Task: estimate the DFT (PBEsol) result for a neutral hydrogen interstitial defect (H_{i}) in δ′-dititanium nitride (in the titanium-rich limit, using a cell of 30 atoms) (remark: doubtful: it includes the strain energy of another functional's geometry).
Answer: defect formation energy -0.79 eV

Q: What does DFT (LDA) give for a neutral nitrogen-on-chlorine antisite (N_{Cl}) in Ti2N2ClBr [R3m, rhombohedral] (relative to the pure elements, supercell of 24 atoms)?
A: The defect formation energy is 5.17 eV.